Simulation summary

- AlIn$_2$PbSr$_2$ [#156], uniaxially strained by +2.4% along [1-100]: PET-MAD-S 1.6 (machine-learned potential) (remark: doubtful: it relaxed to a cell whose proportions differ from the given one's by over 8%) strain energy per atom 2.034 meV atom⁻¹, axial stress under uniaxial loading (tensile positive) 0.588 GPa
- Al$_3$Ga$_3$In$_2$N$_8$ [#6], (001) in-plane biaxial strain of -1.5%: PET-OMAD-S (machine-learned potential) strain energy per atom 6.161 meV atom⁻¹, mean biaxial stress (tension positive) -5.654 GPa